hydrolytic cleavage of the indium–arsenic bond of the InAs model compound In(OH)2(H2O)-AsH2 by H3O⁺ in aqueous acid, 1 further explicit water, etchant at 1 mol/L, hydrolysis by LC-ωPBE-D3(BJ)/SMD//B3LYP-D4 (remark: this method missed its lab check; includes the metal's uptake of water; the metal may hold too few waters; with so few waters the separated reactants lie too high, so the etchant seems too reactive) -> Gibbs energy of the reactant complex relative to the separated reactants (25 °C) -53.0 kJ/mol, Gibbs energy of the first transition state relative to the separated reactants (3 H transfers, 25 °C) 42.9 kJ/mol, Gibbs energy of the intermediate relative to the separated reactants (with the bond whole and no new group other than water on the metal, 25 °C) -20.9 kJ/mol, Gibbs energy of the product complex relative to the separated reactants (25 °C) 0.8 kJ/mol
the reaction SiH3CH3* → SiH2CH3* + H* on Si-terminated PtSi(011) (axes b < a < c) precovered with 15.8 Si per nm², 1.58 nm² cell by harmonic transition-state theory on r2SCAN+rVV10//rev-vdW-DF2 (remark: the same calculation in rev-vdW-DF2 missed its lab check on clean surfaces' barriers; the surface itself rearranges; the layer rearranges into a lower form than its reference; an adsorbed state may be short-lived; the search may have missed a lower arrangement of the layer) -> log10 of the backward rate constant in s⁻¹ (300 °C, per site at unit coverages) -3.6
hexagonal VN in P-6m2, V_N–Cl complex, Cl next to 6 V and 8 N by PBEsol on rescaled r2SCAN geometries (remark: not checked against measurements; the lowest interstitial has a host atom off its site, which may take a high barrier to reach; in the undisturbed crystal it would dissolve less, bind to vacancies much more strongly and perhaps move faster; the small cell strains the interstitial, raising its energy) -> binding energy of interstitial Cl to the vacancy (positive if they attract, without zero-point energy) 8.13 eV, binding energy of interstitial Cl to the vacancy (positive if they attract, with zero-point energy from r2SCAN) 8.13 eV
AlSb (F-43m) with Te replacing 1.56% of the Sb atoms (2.7×10²⁰ cm⁻³), periodic array of neutral dopants, at the undoped r2SCAN+rVV10 lattice, no spin-orbit coupling by TASK on r2SCAN geometries (remark: not checked against measurements) -> shift of the valence band edge on doping (aligned at the host's cores) -0.025 eV, spectral weight kept by the valence band edge 98 %, share of the valence band edge on Te 0.5 %, shift of the conduction band edge on doping (aligned at the host's cores) -0.050 eV, spectral weight kept by the conduction band edge 94 %, share of the conduction band edge on Te 2.9 %
Cu2O in Pn-3m, Na on Cu's site next to interstitial H, charge +1, atom: Cu with 2 O at 1.98 to 1.99 Å and 2 Cu at 2.37 to 2.58 Å, 2.6 Å from the defect by HSE06 ΔSCF on r2SCAN geometries (remark: such values missed their lab check, which had only other elements) -> core-level Cu 2p binding-energy shift (relative to the perfect crystal) 0.33 eV
Hf0.5Zr0.5O2:Ba (Pca2₁, 3.12% cation-site substitution, 1.56% of O sites vacant for charge balance), (001) film at -1% biaxial strain, one quasi-random Zr16Hf15BaO63 cell, uniform polarization reversal with the polar and spacer layers swapping roles by HSE06 on r2SCAN+rVV10 geometries (remark: not checked against measurements) -> switching barrier 67.3 meV per formula unit
gaseous Fe(PF3)2, name: bis(trifluorophosphine)iron by G0W0@ωB97X-D3(BJ)//ωB97X-D3(BJ) (remark: not checked against measurements) -> binding energy of occupied level 7 (counted from the highest, with levels of like energy grouped) 12.6 eV, binding energy of occupied level 8 (counted from the highest, with levels of like energy grouped) 13.6 eV, binding energy of occupied level 9 (counted from the highest, with levels of like energy grouped) 13.6 eV, binding energy of occupied level 10 (counted from the highest, with levels of like energy grouped) 15.3 eV, binding energy of occupied level 11 (counted from the highest, with levels of like energy grouped) 15.8 eV, binding energy of occupied level 12 (counted from the highest, with levels of like energy grouped) 16.9 eV
(La, Ta) co-doped monoclinic HfO2 (P21/c) with 6.25% La and 6.25% Ta on the cation sites, clamped to the polar phase's (001) plane at +2% biaxial strain, in its own lowest orientation, one quasi-random Hf28La2Ta2O64 cell by HSE06 on r2SCAN+rVV10 geometries (remark: not checked against measurements) -> theoretical band gap (counting any defect levels) 5.2 eV